Computed values

With DFT (r2SCAN), we obtain for a Zn atom (bonded to 5 O at 1.99 to 2.20 Å) in amorphous In-Zn-O with In:Zn = 2:1 (defect-free, melt-quenched sample 7) (remark: such values missed their lab check; a learned potential made the glass) a ⁶⁷Zn C_Q of -21.0 MHz and an electric-field-gradient (EFG) asymmetry η of 0.83.

Calculations on a Zn atom (bonded to 4 O; 3.92 Å from the defect) at an O vacancy with one H 2.4 Å away (charge -1; as H on metal; the missing O was bonded to 1 Ga and 2 Zn; the metals nearest to the vacant site are Ga at 1.4 Å, Zn at 1.6 Å, Zn at 1.7 Å, Ga at 3.3 Å and Ga at 3.4 Å) in amorphous Ga-Zn-O with Ga:Zn = 1:1 with LAK on r²SCAN geometries (remark: such values missed their lab check; a learned potential made the glass; metals trap two of the electrons) yield a ⁶⁷Zn C_Q of -8.1 MHz.

With HSE06 on r²SCAN geometries, we obtain for a Zn atom (bonded to 5 O at 1.93 to 2.27 Å) in amorphous Ga-Zn-O with Ga:Zn = 1:5 (defect-free, melt-quenched sample 6) (remark: such values missed their lab check; a learned potential made the glass) a ⁶⁷Zn C_Q of -25.8 MHz.

With DFT (r2SCAN), we obtain for a Zn atom (bonded to 5 O; to 4 O without the defect; 3.90 Å from the defect) at an O vacancy (charge +2; the missing O was bonded to 2 In and 2 Zn; nearest metals In at 2.4 Å, Zn at 2.5 Å, Zn at 2.7 Å, In at 2.8 Å and Zn at 2.9 Å) in amorphous In-Zn oxide (In:Zn = 1:2) (remark: such values missed their lab check; a learned potential made the glass; includes a lasting rearrangement of the glass; the sign means little, as η is near 1) a ⁶⁷Zn C_Q of -13.2 MHz and an electric-field-gradient (EFG) asymmetry η of 0.90.

Calculations on a Zn atom (bonded to 3 O and 1 H; to 4 O without the defect; 1.68 Å from the defect) at interstitial H (charge -1; as H on metal; nearest metals Zn at 1.6 Å, Zn at 1.7 Å, Ga at 2.5 Å, Zn at 2.9 Å and Zn at 2.9 Å) in amorphous Ga-Zn oxide (Ga:Zn = 1:2) with DFT (r2SCAN) (remark: such values missed their lab check; a learned potential made the glass; usually not the lowest form at this charge; includes a lasting rearrangement of the glass) yield a ⁶⁷Zn C_Q of 19.2 MHz and an electric-field-gradient (EFG) asymmetry η of 0.64.

With HSE06 on r²SCAN geometries, we obtain for a Zn atom (bonded to 4 O; 3.96 Å from the defect) at interstitial H (charge +1; as a hydroxyl; nearest metals Zn at 2.3 Å, Zn at 2.4 Å, Zn at 2.5 Å, Zn at 2.5 Å and Zn at 2.8 Å) in amorphous In-Zn-O with In:Zn = 1:5 (remark: such values missed their lab check; a learned potential made the glass) a ⁶⁷Zn C_Q of 23.4 MHz.

With LAK on r²SCAN geometries, we obtain for a Zn atom (bonded to 4 O; 2.81 Å from the defect) at an O vacancy (charge +2; the missing O was bonded to 1 Ga and 3 Zn; nearest metals Zn at 1.7 Å, Ga at 2.3 Å, Ga at 2.6 Å, Zn at 2.8 Å and Zn at 2.8 Å) in amorphous mixed oxide of indium, gallium and zinc in the atomic proportions 1:3:6 (remark: such values missed their lab check; a learned potential made the glass; includes a lasting rearrangement of the glass; the sign means little, as η is near 1) a ⁶⁷Zn C_Q of 27.9 MHz.

With DFT (r2SCAN), we obtain for a Zn atom (neighbours O at 1.98, 1.99 and 2.00 Å; H at 1.61 Å; nearest metal Zn at 2.71 Å; 1.61 Å from the defect) at interstitial H (charge -1; as H on metal; nearest metals Zn at 1.6 Å, In at 1.9 Å, In at 3.1 Å, In at 3.3 Å and Zn at 3.5 Å) in amorphous mixed oxide of indium, gallium and zinc in the atomic proportions 2:1:3 (remark: such values missed their lab check; a learned potential made the glass; usually not the lowest form at this charge) a ⁶⁷Zn C_Q of -11.9 MHz and an electric-field-gradient (EFG) asymmetry η of 0.64.

Calculations on a Zn atom (bonded to 4 O; 3.65 Å from the defect) at interstitial H (charge +1; as a hydroxyl; nearest metals Zn at 2.3 Å, In at 2.5 Å, In at 2.5 Å, In at 2.7 Å and In at 2.8 Å) in amorphous In-Zn oxide (In:Zn = 1:3) with DFT (r2SCAN) (remark: such values missed their lab check; a learned potential made the glass) yield a ⁶⁷Zn C_Q of -5.9 MHz and an electric-field-gradient (EFG) asymmetry η of 0.87.

Calculations on a Zn atom (bonded to 4 O at 1.93 to 2.06 Å) in amorphous In-Zn oxide (In:Zn = 1:1) (defect-free, quenched sample 6) with HSE06 on r²SCAN geometries (remark: such values missed their lab check; a learned potential made the glass) yield a ⁶⁷Zn C_Q of 17.9 MHz.

With HSE06 on r²SCAN geometries, we obtain for a Zn atom (bonded to 5 O; to 4 O without the defect; 3.72 Å from the defect) at interstitial H (charge +1; as a hydroxyl; nearest metals Zn at 2.4 Å, Ga at 2.4 Å, Zn at 2.6 Å, In at 2.7 Å and Ga at 2.8 Å) in amorphous mixed oxide of indium, gallium and zinc in the atomic proportions 1:1:4 (remark: such values missed their lab check; a learned potential made the glass; includes a lasting rearrangement of the glass) a ⁶⁷Zn C_Q of 7.8 MHz.